Simulation summary

At the r2SCAN+rVV10 level, the etch step HF(g) → F (on 1 Y) + H (on 1 O) (HF splitting its H-F bond, starting over Y and O) on hydroxylated bixbyite Y2O3(111), with 3.1 bridging OH per nm² (1.94 nm² cell) shows a zero-point correction to the reaction energy (from the separated reactants to the product) of 0.09 eV.
At the r2SCAN level, a N atom occupying an O lattice site neighboring Li in an interstitial position in wurtzite ZnO (charge 0, Cs symmetry, local vibrational mode: the highest of 6, shared by the defect's Li and N) shows a share of the mode's kinetic energy (on the defect's N) of 0.61, a share of the mode's kinetic energy (on the defect's Li) of 0.28, a share of the mode's kinetic energy (on a Zn 1.94 Å from the defect's N) of 0.02 and an angle of the motion from the c axis (for the defect's N) of 74 degrees.
At the HSE06 (relaxed in HSE06) level, a-Ga-Zn-O (Ga:Zn = 1:5) containing an H_i defect (sample #7 (150 atoms), Fermi level at the CBM, relative to ½H2) (remark: a learned potential made the glass; not checked against measurements) shows a formation energy at the most stable site (charge -1, counting only the hydride at -1) of 0.28 eV.
According to r2SCAN, substitutional Al neighboring substitutional O in C (space group Fd-3m) (charge -2, C1 symmetry, atom: the defect's O, with 1 C and 1 Al as neighbours) has a single-atom (Einstein) wavenumber (stiffest axis, with all other atoms held) of 1203 cm-1, a single-atom (Einstein) wavenumber (middle axis, with all other atoms held) of 653 cm-1 and a single-atom (Einstein) wavenumber (softest axis, with all other atoms held) of 404 cm-1.
According to harmonic transition-state theory on r2SCAN+rVV10//rev-vdW-DF2, the reaction Hf(N(CH3)2)4(NH)* + H* → Hf(N(CH3)2)3(NH)* + HN(CH3)2* on Hf/N-terminated HfN(100) (remark: the same calculation in rev-vdW-DF2 missed its lab check on barriers; a much lower path may exist) has a log10 of the forward rate constant in s⁻¹ (200 °C, per site at unit coverages) of -10.9, a log10 of the forward rate constant in s⁻¹ (300 °C, per site at unit coverages) of -6.7, a log10 of the forward rate constant in s⁻¹ (400 °C, per site at unit coverages) of -3.8 and a log10 of the backward rate constant in s⁻¹ (300 °C, per site at unit coverages) of -2.6.
According to r2SCAN, polar orthorhombic (Pca21) Hf0.25Zr0.75O2 with Gd on 6.25% of the cation sites and compensating vacancies on 1.56% of the O sites (stress-free, one Zr23Hf7Gd2O63 SQS, homogeneous ferroelectric reversal along the tetragonal-mediated path) (remark: the same calculation in r2SCAN+rVV10 missed its lab check; real films switch at far lower fields) has an intrinsic coercive field from the path's steepest slope (forward) of 9.0 MV/cm and an intrinsic coercive field from the path's steepest slope (backward) of 6.2 MV/cm.
At the HSE06 level, Sc,F-codoped t-Hf0.5Zr0.5O2 (P42/nmc) with 3.12% Sc on the cation sublattice and 1.56% F on the anion sublattice (0 GPa, Zr16Hf15ScO63F quasirandom supercell, single configuration) (remark: not checked against measurements) shows a computed band gap (counting any defect levels) of 5.96 eV.
According to r2SCAN+rVV10, the etch step (*Si)Si(OH)3 + H2O(g) + NH3(g) → *SiH + NH3(g) + Si(OH)4(g) (H2O breaking the last Si-Si back bond, with NH3 as the proton's relay; once the site has reacted with 2 H2O) on Si(110), with one H on each top Si atom (1.25 nm² cell) has a zero-point correction to the co-adsorption energy of both molecules before reaction of 0.19 eV.